missing oxygen atom in amorphous In-Ga-Zn oxide with In, Ga and Zn in the atomic ratio 3:1:1 (realization no. 7 of the 168-atom cell) was studied in DFT-r2SCAN (remark: a learned potential made the glass; not checked against measurements), where its mean relative energy of all O-site configurations, each locally relaxed only, vs. the lowest-energy structure found, charge +2 equals 1.59 eV.
V_O in a-In2O3 (realization no. 6 of the 180-atom cell) was studied in DFT-r2SCAN (remark: a learned potential made the glass; not checked against measurements), where its mean relative energy of all O-site configurations, each locally relaxed only, vs. the lowest-energy structure found, charge +2 equals 1.25 eV.